* decomposition of surface-bound Zn(C₂H₅)F to surface-bound Zn(C₂H₅) and fluorine adatom on Rh(111): rev-vdW-DF2 breaking Zn-F bond distance at the TS 2.39 Å, transition-state imaginary-mode wavenumber with immobile slab atoms, sign dropped 25 cm^-1, Bader charge on the adsorbate in the transition state (net) -0.23 e, ZPVE correction to the forward barrier height 0.00 eV